DFT results

formula	theory	remark	change in threshold voltage [V]	added stack thickness Δt [Å]	relative energy per cation (crystalline oxide = 0) [eV]
amorphous SiO2/HfO2 with an oxide layer of 75% Al and 25% Li	r2SCAN	a learned potential made the glass	-0.305	1.71	0.086
amorphous SiO₂/HfO₂ gate stack with 50% Nb–50% Te oxide dipole layer	r2SCAN	a learned potential made the glass	-0.628	3.52	-0.147
amorphous SiO₂/HfO₂ gate stack with 50% Al–50% Mo oxide dipole layer	r2SCAN	a learned potential made the glass	-0.012	3.29	0.114
amorphous SiO₂/HfO₂ gate stack with 75% Sc–25% Nb oxide dipole layer	r2SCAN	a learned potential made the glass	-0.209	2.43	0.171
amorphous SiO2/HfO2 with an oxide layer of 50% Mg and 50% Sm	r2SCAN	a learned potential made the glass	-0.436	2.15	-0.046
amorphous SiO₂/HfO₂ gate stack with 75% Dy–25% Ge oxide dipole layer	r2SCAN	a learned potential made the glass	-0.312	2.56	-0.002
amorphous SiO2/HfO2 with an oxide layer of 50% Li and 50% Tm	r2SCAN	a learned potential made the glass	-0.656	1.71	-0.299
amorphous SiO₂/HfO₂ gate stack with 50% Eu–50% Ta oxide dipole layer	r2SCAN	a learned potential made the glass	-0.298	3.02	-0.103
amorphous SiO₂/HfO₂ gate stack with 75% Ba–25% Ta oxide dipole layer	r2SCAN	a learned potential made the glass	-1.09	3.19	-1.32
stack with Pr oxide between amorphous SiO₂ and amorphous HfO₂	r2SCAN	a learned potential made the glass	-0.682	2.85	-0.422
amorphous SiO₂/HfO₂ gate stack with 50% Ba–50% Sm oxide dipole layer	r2SCAN	a learned potential made the glass	-0.928	2.99	-0.857
amorphous SiO₂/HfO₂ gate stack with 75% W–25% Te oxide dipole layer	r2SCAN	a learned potential made the glass	-0.595	4.23	0.095